Calculated properties

interstitial O at the Σ3 (111)[1-10] symmetric tilt grain boundary in bcc W, one O atom per 0.17 nm² of boundary, pulled along its normal at 0 K with the lateral lattice held, 30-site bicrystal 4.5 Å across at its narrowest with boundaries 14 Å apart by r²SCAN (remark: not checked against measurements) -> ideal tensile strength change vs. pristine GB -57.7 %
reactant complex of the gas-phase reaction Ru(tmm)(CO)2 + Si(OH)3(Si(OH)3) → Ru(Si(OH)3)2(tmm)(CO)2, singlet; second reactant: a molecular model of an oxygen vacancy, which is an Si-Si bond; surface modeled: silica; tmm: trimethylenemethane by ωB97M-V//ωB97X-D3(BJ) (remark: not checked against measurements) -> enthalpy relative to the separated reactants at 298 K -92.4 kJ mol⁻¹
hydroxylated monoclinic ZrO2(-111), with 4.5 bridging OH per nm², O atom (in C2F3O2; bonded to C, and to Zr of the surface) of reacted CF3COOH (split into C2F3O2 (on Zr) and H (on O)), coverage 0.75 per nm² by r2SCAN ΔSCF on r2SCAN+rVV10 geometries (remark: not checked against measurements; other products may be lower) -> O 1s binding energy minus that of O bonded to C in gaseous CF3COOH -2.38 eV, initial-state component of the O 1s binding energy shift with respect to O bound to C in gaseous CF3COOH -0.48 eV, final-state term of ΔBE(O 1s) vs. gas-phase CF3COOH (reference O bonded to C) -1.90 eV
CO⁺ + B⁻ ion-pair channel in gas-phase electron–B(CO) collisions by PBE0-D3(BJ)//ωB97X-D3(BJ) (remark: not checked against measurements) -> thermochemical onset at 0 K 15.14 eV
wurtzite GaN with Zn on 16.7% of the cation sites and Si on 16.7% of the cation sites, (0001) film at +2% biaxial strain, one quasi-random Ga32Zn8Si8N48 cell by r2SCAN+rVV10 -> average Born effective charge of Ga perpendicular to the c axis 2.69 e, mean c-axis Born effective charge of Ga 2.81 e, average Born effective charge of Zn perpendicular to the c axis 1.94 e, mean c-axis Born effective charge of Zn 2.03 e, average Born effective charge of Si perpendicular to the c axis 3.18 e, mean c-axis Born effective charge of Si 3.24 e
HfO2 (polar orthorhombic, No. 29) doped with Al on 3.12% of cation sites and F on 1.56% of anion sites, no applied stress, one quasirandom Hf31AlO63F supercell, single-domain homogeneous reversal by way of the T phase (P4_2/nmc) by r2SCAN+rVV10 (remark: the tetragonal structure is distorted) -> volume per cation at the transition state 33.28 Å³, calculated energy gap (at the transition state) 5.11 eV
H/Ti(0001) (single adatom) by transition-state theory on r2SCAN+rVV10 with PBEsol's prefactor (remark: this method missed its lab check on barriers) -> Γ_hop per path in the easiest direction at 25 °C 4.5e+08 s⁻¹, Γ_hop per path in the easiest direction at 100 °C 3.7e+09 s⁻¹, Γ_hop per path in the easiest direction at 250 °C 4.3e+10 s⁻¹, Γ_hop per path in the easiest direction at 400 °C 1.7e+11 s⁻¹
layered hexagonal (held flat) Al0.83Sc0.17N with Ga on 16.7% of the cation sites, stress-free, one quasi-random Al32Sc8Ga8N48 cell by r2SCAN+rVV10 -> average effective coordination number of N 4.5, d_mean(N), bond length 1.984 Å
diamond cubic Si [Fd-3m], As on Si's site, charge +1, no free-carrier scattering, 1e20 defects/cm³ by HSE06 (partly with r2SCAN force constants) + T-matrix and Boltzmann transport (remark: the same calculation in r2SCAN missed its lab check on dopants that give free carriers) -> κ_L at 200 K 164 W/mK, κ_L at 400 K 81.3 W/mK, κ_L at 600 K 55.0 W/mK
Si2N2O [Cmc21], O on N's site next to O on N's site, charge -2 by r²SCAN (remark: such values missed their lab check; the frozen core may make Si's shifts 10 to 20% too large) -> defect-induced change in the 2p binding energy of one silicon atom 1.3 Å from the center of the defect (initial-state model, relative to the perfect crystal) -2.29 eV, defect-induced change in the 2p binding energy of one silicon atom 1.6 Å from the center of the defect (initial-state model, relative to the perfect crystal) -1.21 eV, defect-induced change in the 2p binding energy of one silicon atom 2.5 Å from the center of the defect (initial-state model, relative to the perfect crystal) -2.48 eV, defect-induced change in the 2p binding energy of one silicon atom 2.9 Å from the center of the defect (initial-state model, relative to the perfect crystal) -2.04 eV, defect-induced change in the 2p binding energy of one silicon atom 3.0 Å from the center of the defect (initial-state model, relative to the perfect crystal) -1.15 eV, defect-induced change in the 2p binding energy of one silicon atom 4.2 Å from the center of the defect (initial-state model, relative to the perfect crystal) -1.19 eV
Hf2Si2O5N2 with an amorphous structure, reaction Si-O + H2O → Si-OH + H-O of one molecule with one Si-O bond, at one 1.64 Å bond picked for a low transition state, with the attacked Si bonded to 3 O and 1 N, and the leaving O to 1 Si and 2 Hf at angles of 90° and 138° to the bond, in the product by r2SCAN+rVV10 (remark: a learned potential made the glass; other bonds change too; the attacked bond doesn't fully break) -> d(Si–O) between the attacked and leaving atoms 1.77 Å, distance from the molecule-derived O to the attacked Si site 1.85 Å, interatomic distance between the reacting molecule's O and the migrating H 2.17 Å, interatomic distance between the departing O and the migrating H 0.98 Å
the reaction Cu(cyclo[CH2CH2CHCHCH2CHCHCH])* → Cu* + cyclo[CH2CH2CHCHCH2CHCHCH]* on Al-terminated θ-CuAl2(001) by r2SCAN+rVV10//rev-vdW-DF2 (remark: this method puts whole depositions too far uphill; the surface itself rearranges) -> energy of reaction with all species adsorbed separately 0.27 eV
a-Si3N4 slab terminated by NH2 (4.3 nm⁻²) and NH (4.3 nm⁻²), reaction [C4H10O3Si]H* + HfCl4 → [C4H10O3Si]HfCl3* + HCl at a full inhibitor layer of butyltrihydroxysilane (bound by Si(nBu)(OH)3 + NH2* → SiC4H11O3* + NH3; 3.4 per nm²), 1.16 nm² slab cell, gas phase at 10 Pa by transition-state theory on optB88-vdW//r2SCAN+rVV10 (remark: not checked against measurements; from a constrained structure, not a true saddle; its edge-sharing tetrahedra may be unusually reactive; one patch of a glass that a learned potential made; the slab has a lower form; the top may be a constrained point on the way into the layer; with estimated vibrations) -> activation energy of the reaction from the adsorbed state, from the local Arrhenius slope at 250 °C 0.50 eV, log10(k/s⁻¹) from the adsorbed state at 250 °C 9.6, log10 of the reactive sticking coefficient at 250 °C -0.7
In-Ga-O in the amorphous phase (In:Ga at. ratio 3:1), O atom (bonded to 3 In and 1 Ga at 2.10 to 2.20 Å), melt-quench model no. 4, without defects by r²SCAN (remark: such values missed their lab check; a learned potential made the glass) -> NQCC C_Q for ¹⁷O 2.32 MHz, electric field gradient asymmetry parameter 0.39
Mo(110)-(2×1)-O (θ = 1/2, 3-fold hollow sites), Cl atom (bonded to 3 Mo of the surface) of reacted SiHCl3 (split into Cl2HSi (on O) and Cl (on Mo)), coverage = 0.89/nm2 by RPBE ΔSCF on r2SCAN+rVV10 geometries (remark: its lab check passed, but had no case like this; other products may be lower) -> Cl 2p3/2 core-level binding energy relative to E_F (calibrated against one experimental peak) 199.13 eV
H-covered Ni(110) at a coverage of 1.5 H atoms/nm², starting from the clean surface, lateral cell area of 0.68 nm² by r2SCAN+rVV10 (remark: from a provisional projection; its electronic state is in doubt) -> mean H-Ni ICOHP for added hydrogen bonded to 3 Ni -1.44 eV, mean BO(H–Ni) by ICOBI, added H bonded to 3 Ni 0.20